Calculated properties

r2SCAN gives an In atom (bonded to 5 O; 3.97 Å from the defect) at interstitial H (charge -1; as H on metal; nearest metals Zn at 1.6 Å, In at 2.1 Å, Ga at 2.3 Å, Ga at 2.9 Å and Ga at 3.0 Å) in amorphous InGaZnO4 cooled from the melt at 270 K/ps (remark: not checked against measurements; a learned potential made the glass; usually not the lowest form at this charge; without the cell's charged background, about 0.2 eV higher per unit of positive charge; with the core hole its sign may differ) an initial-state In 1s binding-energy shift (relative to its element's mean in the defect-free film) of 0.15 eV and an initial-state In 1s binding-energy shift (relative to the same atom without the defect) of 0.09 eV.